Calculated properties

We ran r2SCAN+rVV10 on the reaction HF(g) → HF(surface, split or whole) on clean 4H-SiC(11-20) after uptake of 14.9 HF/nm² (1.07 nm² surface cell) (remark: this method missed its lab check on metals; a rebuilt layer, which a real surface needn't reach) and found that its mean reaction energy between zero coverage and this coverage is -2.80 eV and its average ΔE of reaction over the coverage range from 11.2 per nm² to the present coverage is -1.67 eV.

We ran DFT (PBEsol) on Si diffusion in bulk Rh (remark: the same calculation in r2SCAN missed its lab check) and found that its migration energy of the Si–vacancy pair on Rh sites is 1.31 eV.

When As-site O adjacent to H at an interstitial site in ZB gallium(III) arsenide (N↑ − N↓ equivalent to 1 μB at q = +1 and 0 μB at q = 0, higher-lying local minimum at q = 0) is calculated with HSE06 hybrid DFT (remark: one charge is never the lowest (negative U); it has rearranged away from the named sites; one vibration describes it poorly; from an extrapolated curve; such barriers missed their lab check, and real ones can be far lower), the Marcus barrier for electron capture in charge state +1 is 0.01 eV, the classical hole capture barrier at charge 0 from the configuration coordinate diagram is 0.10 eV and the Marcus barrier height for hole trapping at the defect with charge 0 is 0.02 eV.

When an ordered monolayer of the phosphonic acid C18H39O3P (R-PO(OH)2 → RPO3H* + ½ H2, R = octadecyl) on bare Nb(110) (4.34 molecules per nm², 1 per cell) is calculated with BEEF-vdW on rev-vdW-DF2 geometries (remark: not checked against measurements), the SAM formation energy per molecule vs the unfunctionalized surface and gas-phase precursor (negative if exothermic) is -3.70 eV and the work function of the bare surface is 4.68 eV.

We ran HSE06 hybrid DFT on H interstitial defect in the vicinity of the orthorhombic HfO2(100)/a-SiO2 interface (amorphous SiO2 layer, 1.0 Å away from interface 2, bonded to 1 oxygen when the charge is +1, and to 1 hafnium and 1 silicon when it is -1) (remark: one site in one model) and found that its net spin moment of the cell at charge +1 is 0.00 Bohr magnetons, its nearest-neighbour distance of the H atom (H–O), q = +1 is 0.964 Å and its intrinsic atomic orbital (IAO) partial charge of H in charge state +1 is 0.40 e.

When a top Y atom (originally bonded to 3 O and 3 F) carrying 1 I (the surface has 1 F fewer) on fluorinated bixbyite Y2O3(111), with 3.1 F per nm² (1.94 nm² cell) is calculated with r2SCAN+rVV10 (remark: a state may be metastable), the Bader charge of the Y atom is 2.19 e, the outward displacement of the Y atom is 0.00 Å, the shortest bond distance from the Y atom to the surface is 2.15 Å and the number of remaining Y–surface bonds is 5.

We ran harmonic transition-state theory on RPBE//rev-vdW-DF2 on the dissociation of adsorbed CH3OH into CH2OH* and H* on Ru(0001) bearing 1.3 2,4-dimethylpentadienyl per nm² (1.59 nm² cell, dmpd: 2,4-dimethylpentadienyl) (remark: any barrier to entering the layer is left out) and found that its log10 of the reactive sticking probability at 300 °C, assuming no blocking by the layer is -11.3.

We ran HSE06 hybrid DFT on As on Si's site next to Se on Si's site in diamond cubic Si [Fd-3m] (charge 0, spin 1/2, about C3v symmetry, nucleus: Si with 4 Si at 2.36 Å, 4.46 Å from the atom with the most spin, mean of 3 alike) (remark: probably depends on the cell's size; the isotropic part lacks core polarization) and found that its isotropic ²⁹Si hyperfine parameter A_iso is -13.1 MHz and its ²⁹Si anisotropic hyperfine parameter b (with A∥ = a + 2b) is 0.07 MHz.

When an O atom (bonded to C and Sn, and to 2 Cu of the surface) of intact adsorbed Sn(OMe)4 on bare Cu(111) (coverage 1.14 per nm²) is calculated with r2SCAN ΔSCF on r2SCAN+rVV10 geometries (remark: not checked against measurements; partly dissociated, with a bond stretched by over 18%), the core-level O 1s binding-energy shift (relative to O bonded to C and Sn in gaseous Sn(OMe)4, after adding the adsorbate-free surface's work function) is -1.94 eV, the initial-state part of the O 1s shift (relative to O bonded to C and Sn in gaseous Sn(OMe)4, after adding the adsorbate-free surface's work function) is 0.85 eV and the final-state (screening) part of the O 1s shift (relative to O bonded to C and Sn in gaseous Sn(OMe)4, after adding the adsorbate-free surface's work function) is -2.79 eV.

We ran transition-state theory with Eckart tunneling on PBE0-D3(BJ)//ωB97X-D3(BJ) on the gas-phase oxygen atom transfer reaction RhCl(PF3)2 + N2O → RhOCl(PF3)2 + N2 (remark: the same calculation in ωB97M-V missed its lab check on rates; spin-contaminated; a lower saddle may exist; needs a change of spin, so may be far slower; a far lower saddle may exist) and found that its common logarithm of the limiting high-pressure second-order rate constant in cm³/(molecule·s) at 100 °C via the singlet pathway is -33.5, its common logarithm of the limiting high-pressure second-order rate constant in cm³/(molecule·s) at 200 °C via the singlet pathway is -29.1, its common logarithm of the limiting high-pressure second-order rate constant in cm³/(molecule·s) at 300 °C via the singlet pathway is -26.2 and its common logarithm of the limiting high-pressure second-order rate constant in cm³/(molecule·s) at 400 °C via the singlet pathway is -24.1.

We ran r2SCAN+rVV10 with PBEsol's Born charges and ε∞ on rutile TiO2 with 3 Ta for Ti and 1 Li for Ti in 16 formula units (lowest arrangement found, stress-free, space group Cm, the ideal rutile cell's axes a ≤ b, single domain at 0 K and fixed strain) (remark: this method missed its lab check; the rutile cell can't hold a distortion that may lower it; functionals disagree on how polar it is; the cell is polar, so this may be a frozen ferroelectric's response; undoped rutile TiO2 comes out much too soft) and found that its lowest eigenvalue of ε(0) is 128, its middle eigenvalue of ε_static is 220 and its maximum static dielectric eigenvalue ε_max is 294.

When the second intermediate in the cleavage of the Ge–Si bond of the SiGe cluster model Ge(OH)F2-SiH3 by HF2⁻ in aqueous solution (3 further explicit waters, etchant at 1 mol/L, associative path; at this point: adduct) is calculated with B3LYP-D4/C-PCM, the d(Ge–Si) for the bond to the leaving group is 2.405 Å.

We ran r2SCAN meta-GGA on interstitial O in a stack of amorphous HfO2 between Ru(0001) electrodes (3.0 Å from the electrode's outer plane at interface 1, 10.5×10¹³ per cm²) (remark: one site in one model; includes another atom's leaving its site; only its sign was checked against measurements) and found that its shift in electron barrier height (positive if the EWF increases) is -0.02 eV.

We ran r2SCAN meta-GGA on an ordered alloy with B on 1 of 8 Ga sites in GaN [P63mc] (wurtzite structure, neutral Ga7BN8 cell of symmetry P3m1, in tension along [0001], other stresses relaxed) and found that its ΔV/V0 at 8.4% tensile strain is 5.8 %, its ΔV/V0 at 8.8% tensile strain is 6.1 % and its ΔV/V0 at 10% tensile strain is 7.1 %.

When a silicon monovacancy near the interface of Si2N2O with the (001) face of silicon (depth 2.3 Å in Si (interface 1), site coordinated by 4 Si) is calculated with HSE06 hybrid DFT (remark: one site in one model; this method missed its lab check), the isotropic hyperfine coupling constant A_iso of the 29Si nucleus with the most spin density, charge state +1 is -245.5 MHz.

We ran LAK on r2SCAN geometries on a Ga atom (bonded to 5 O; 3.25 Å from the defect) at an O vacancy holding two H (charge +2; as one H on metal and a hydroxyl; the missing O was bonded to 3 Ga; nearest metals Ga at 1.8 Å, Ga at 2.0 Å, Ga at 2.2 Å, Ga at 3.1 Å and Zn at 3.6 Å) in gallium zinc oxide (amorphous, 5 Ga per 1 Zn) (remark: such values missed their lab check; a learned potential made the glass) and found that its C_Q(⁷¹Ga) is 8.2 MHz.

We ran DFT (PBEsol) on CoAl [Pm-3m] (under a constant hydrostatic pressure of 4 GPa, in tension along [111], other stresses relaxed, stress and strain counted from the hydrostatic state) (remark: not checked against measurements) and found that its ideal tensile strength (first maximum of the true stress) is 32.3 GPa and its nominal tensile strain at the stress maximum is 25 %.

We ran r2SCAN on r2SCAN+rVV10 geometries on the reaction Si-CH3 + CH3OH → Si-OCH3 + CH4 of one molecule with one Si-CH3 bond in Si30C10O55H30 supercell representing OSG (SiCOH) with 1 terminal methyl per 3 Si (at one typical 1.83 Å bond, attacked Si bonded to O at 1.61, 1.63, 1.65 Å and C at 1.83 Å, leaving C bonded to 3 H and 1 Si at 110°, 111° and 112° to the bond) (remark: the same calculation in r2SCAN+rVV10 missed its lab check on reaction energies; the glass is a bond-switching model) and found that its energy change on reaction (starting from the free gas and the empty glass, by-product lost to the gas phase, negative if energetically favoured) is -1.19 eV.

When a C atom (bonded to 3 H and C; one of 4 alike) of intact adsorbed Zr(NEtMe)4 on clean Ir(111) surface (surface concentration Γ = 0.63 nm⁻²) is calculated with r2SCAN on r2SCAN+rVV10 geometries (remark: a charge-transfer final state, so the main line may lie higher), the Q_Bader of C (final state, incl. core-hole charge) is -1.10 e and the core-hole-induced increase in the adsorbate's Bader electron count (overestimates CT) is 0.51.

We ran r2SCAN meta-GGA on diffusion of the pair of substitutional S and a vacancy on Al sites along the coincidence interface of Al3Sc(111) with N-terminated WC-type TaN(0001) (1:4 coincidence cell, rotation angle 0°, TaN strained by -1.6% and -1.6%) (remark: this method missed its lab check; an idealized interface; a lower path may exist) and found that its migration energy along [10-1] is 1.63 eV, its migration energy along [-12-1] is 1.63 eV, its minimum migration barrier over directions, relative to the bulk value is 0.23 eV and its migration barrier in the easiest direction minus the bulk's, plus the segregation energy is -0.89 eV.

When the reaction Zn-O-H* + SiH(NMe2)3 → Zn-O-SiH(NMe2)2* + HNMe2 (next cycle's ligand exchange; following O-H* + ZnMe2 → O-ZnMe* + CH4 and then O-ZnMe* + H2O → O-Zn(OH)* + CH4; the grafted Zn is bonded to one O and one OH of the surface) on α-cristobalite SiO2(101) with a single-silanol density of 4.9 nm⁻² (1.63 nm² supercell) is calculated with rev-vdW-DF2//r2SCAN+rVV10 (remark: r2SCAN+rVV10 missed its lab check on barriers; a higher saddle may lie on the way; other bonds change too; the barrier may be largely the molecule's release from another site; the reference surface relaxed to a lower form), the ΔE‡ relative to the adsorbed reactants is 0.36 eV and the effective activation barrier E_eff (maximum height of any state above any preceding state, desorption included) is 0.36 eV.

We ran rev-vdW-DF2 on the reaction Ti(N(CH3)2)3Cp(g) + 2 SiH3CH3(g) → TiSi2(s) + CpH(g) + HN(CH3)2(g) + 2 CH3NCH2(g) + 2 H2(g) + 2 CH4(g) (remark: this method missed its lab check, putting depositions too far uphill) and found that its ΔE_rxn (electronic) is 2.17 eV, its Gibbs free energy of reaction at 200 °C and 1 bar partial pressure of each gas is -1.19 eV, its Gibbs free energy of reaction at 300 °C and 1 bar partial pressure of each gas is -1.85 eV and its Gibbs free energy of reaction at 400 °C and 1 bar partial pressure of each gas is -2.50 eV.

When the reaction Co(CH2CHCH2)(CO)3* + O* → Co(CH2CHCH2)(CO)2* + CO2* on Co(0001) is calculated with optB88-vdW//rev-vdW-DF2 (remark: this method puts whole depositions too far uphill; a ligand is bound by another atom than usual), the surface reaction energy ΔE, each adsorbate in its own cell is 0.67 eV.

We ran r2SCAN+rVV10 on a shorted capacitor of wurtzite Al0.67Sc0.33N (0001) on Mo(110) and under Ti-ended TiN(111) (8 cation planes thick, ordered alloy with zigzag chains of the rarer cation, bcc Mo and rock-salt TiN strained to fit the film, abrupt single-domain model, polarized toward the top interface, at the interface that the polarization points away from) (remark: not checked against measurements; the top electrode is strained by up to 5.6%) and found that its 2D density of N(film)···Mo(electrode) close contacts is 19.3 per nm², its shortest contact distance between film N and electrode Mo atoms is 2.07 Å, its mean contact distance between the film's nitrogen and the electrode's molybdenum atoms is 2.32 Å, its 2D density of Al(film)···Mo(electrode) close contacts is 13.3 per nm², its shortest contact distance between film Al and electrode Mo atoms is 2.66 Å and its mean contact distance between the film's aluminum and the electrode's molybdenum atoms is 2.92 Å.

We ran r2SCAN meta-GGA on an O atom (bonded to 2 In and 3 Zn; 2.96 Å from the defect) at interstitial H (charge -1; as H on metal; nearest metals In at 1.8 Å, Zn at 2.7 Å, In at 2.8 Å, Zn at 2.9 Å and Zn at 2.9 Å) in indium zinc oxide (amorphous, 1 In per 5 Zn) (remark: not checked against measurements; a learned potential made the glass; usually not the lowest form at this charge; includes a lasting rearrangement of the glass; without the cell's charged background, about 0.2 eV higher per unit of positive charge; with the core hole its sign may differ) and found that its O 1s binding energy shift in the initial-state approximation, relative to the O mean in the pristine film is 0.16 eV and its O 1s binding energy shift without final-state effects, relative to the same atom in the absence of the defect is -0.15 eV.

When Ti substituting for Ta in amorphous Ta40W35Si25 (averaged over the different sites) is calculated with r2SCAN meta-GGA (remark: a learned potential made the glass), the q_Bader(Ti) is 1.23 e, the VB(Ti) is 10.1 Å3, the Ti magnetic moment is 0 Bohr magnetons and the minimum interatomic distance to Ti is 2.50 Å.

When a ferroelectric o-phase (Pca21) Hf0.5Zr0.5O2 (001) layer between two grounded Ta-terminated TaN (111) contacts (8 cation planes thick, ordered alloy, rock-salt TaN strained to fit the film, abrupt single-domain model, polarization counted from cubic fluorite, with 1/2 O removed and 1/2 N added for each outermost cation at its top interface, polarized away from the top interface, at the interface that the polarization points away from) is calculated with r2SCAN+rVV10 (remark: not checked against measurements; an electrode reconstructed), the 2D density of Zr(film)···N(electrode) close contacts is 1.3 per nm², the shortest contact distance between film Zr and electrode N atoms is 2.28 Å, the mean contact distance between the film's zirconium and the electrode's nitrogen atoms is 2.28 Å, the 2D density of Hf(film)···N(electrode) close contacts is 1.3 per nm², the shortest contact distance between film Hf and electrode N atoms is 2.53 Å and the mean contact distance between the film's hafnium and the electrode's nitrogen atoms is 2.53 Å.

When the gas-phase ligand exchange Rh(acac)(cod) + Al(CH3)2Cl → Rh(cod)Cl + Al(acac)(CH3)2 (acac: acetylacetonate, cod: 1,5-cyclooctadiene) is calculated with ωB97M-V//ωB97X-D3(BJ) (remark: not checked against measurements), the ΔrH(298 K) is -40.9 kJ mol⁻¹, the Gibbs free energy of the products relative to the reactants at 100 °C and 1 bar is -43.9 kJ mol⁻¹, the Gibbs free energy of the products relative to the reactants at 200 °C and 1 bar is -45.2 kJ mol⁻¹, the Gibbs free energy of the products relative to the reactants at 300 °C and 1 bar is -46.6 kJ mol⁻¹ and the Gibbs free energy of the products relative to the reactants at 400 °C and 1 bar is -48.0 kJ mol⁻¹.

When one N2 molecule in non-crystalline Ga2O3 (at one cell's bottleneck, in a ring of 6 Ga and 6 O atoms, centred 1.78 Å from the nearest atom of the undisturbed glass, closest contact N to O 2.30 Å, at the transition state) is calculated with r2SCAN+rVV10 (remark: a learned potential made the glass; bonds of the glass change; for the intact gas, which may also react with the glass; one of the path's saddles is unconfirmed, so the barrier may be too low; a lower path may be missing), the highest harmonic eigenfrequency of the guest with the glass immobilised is 2380 cm^-1, the 2nd highest harmonic frequency of the guest (host atoms fixed) is 380 cm^-1, the ω_harm of the guest (3rd highest mode, fixed host) is 320 cm^-1, the 4th highest harmonic normal-mode frequency of the gas species with the glass network fixed is 240 cm^-1 and the 5th highest harmonic normal-mode frequency of the gas species with the glass network fixed is 190 cm^-1.

When the reaction in which H2O2 in water oxidizes the germanium–tin bond of the GeSn model cluster GeF3-SnH3 (stepwise oxidative pathway, 1 M etchant, 3 added explicit waters) is calculated with LC-ωPBE-D3(BJ)/SMD//B3LYP-D4 (remark: this method missed its lab check), the ΔG(INT1, adduct) at 25 °C relative to separated reactants is 34.2 kJ mol⁻¹, the Gibbs energy of the second transition state relative to the separated reactants (Sn-O forms, Ge-Sn breaks and Ge-O breaks, 25 °C) is 92.1 kJ/mol, the G_rel of Int2 (bond cleaved without replacement, T = 25 °C, isolated reactants as zero) is 42.7 kJ mol⁻¹, the Gibbs energy of the third transition state relative to the separated reactants (Sn-O forms and Sn-O breaks, 25 °C) is 80.3 kJ/mol and the ΔG(INT3) vs. separated reactants, bond cleaved with no group replacing it, T = 25 °C is 54.7 kJ mol⁻¹.

When Zn-site In adjacent to O-site N in zincite (zinc(II) oxide) (charge +1, spin 1/2, about C1 symmetry, nucleus: Zn with 3 O at 1.93 to 1.96 Å and 1 N at 2.12 Å, 2.12 Å from the atom with the most spin) is calculated with HSE06 hybrid DFT, the CQ(⁶⁷Zn) is 36.2 MHz, the EFG asymmetry parameter η is 0.26, the N↑ − N↓ in the atom's Voronoi cell is 0.064 electrons, the net s-electron spin within the atom's projector augmented-wave sphere is -0.005 electrons, the site-projected net spin of p character (PAW sphere) is 0.027 electrons and the d-orbital spin population in the atom's PAW sphere is 0.040 electrons.

We ran optB88-vdW//rev-vdW-DF2 on the reaction Pt(acac)2(g) + 3/4 Zn(C2H5)2(g) → Pt(s) + 3/4 Zn(g) + 7/4 Hacac(g) + 15/8 C2H4(g) + 1/2 CO(g) (Hacac: acetylacetone (enol), acac: acetylacetonate) (remark: this method missed its lab check, putting depositions too far uphill) and found that its ΔE_rxn (electronic) is 0.90 eV, its Gibbs free energy of reaction at 200 °C and 1 bar partial pressure of each gas is -1.54 eV, its Gibbs free energy of reaction at 300 °C and 1 bar partial pressure of each gas is -2.00 eV and its Gibbs free energy of reaction at 400 °C and 1 bar partial pressure of each gas is -2.46 eV.